Simulation summary

## Ru3Cu2Co2 (No. 12)
MACE-MPA-0 (machine-learned potential) results
formation energy: 0.22 eV/atom

## La2AsTe (Cmme)
DFT-HSE06 results
formation energy: -1.86 eV/atom

## Hf2RuPdBi2 (No. 122)
DFT-r2SCAN results
formation energy: -0.51 eV/atom

## Ti4GeC2Se (No. 187)
DFT-r2SCAN results
formation energy: -1.06 eV/atom

## LuBiO4 (No. 88)
MACE-MPA-0 (machine-learned potential) results
formation energy: -2.20 eV/atom

## CrCo4Ga3 (No. 123)
OFR2 results
formation energy: -0.19 eV/atom

## HfZrTaO6 (Cmcm)
DFT-PBEsol results
formation energy: -3.17 eV/atom

## BeHgMgS3 (Imm2)
DFT (LDA) results
remark: doubtful: it includes the strain energy of another functional's geometry
formation energy: -0.90 eV/atom

## Sr2LuO3F (No. 129)
optPBE-vdW results
remark: doubtful: it includes the strain energy of another functional's geometry
formation energy: -3.45 eV/atom

## SrCd2Au2Al2 (No. 166)
TPSS results
formation energy: -0.34 eV/atom

## AuLi8 (No. 139)
DFT-PBEsol results
formation energy: -0.16 eV/atom

## Hf4AuC2As (P-6m2)
vdW-DF2 results
remark: doubtful: it includes the strain energy of another functional's geometry
formation energy: -0.76 eV/atom

## Ba2LuBiAu2Te6 (C2/m)
PET-OMat-S (machine-learned potential) results
formation energy: -0.94 eV/atom

## Ag2BiSbSe4 (Cmme)
DFT-r2SCAN results
formation energy: -0.23 eV/atom

## NaLi2LuP2 (P-3m1)
DFT-PBEsol results
formation energy: -0.89 eV/atom

## BaRa2Al3Si3H3 (No. 146)
DFT-r2SCAN results
formation energy: -0.48 eV/atom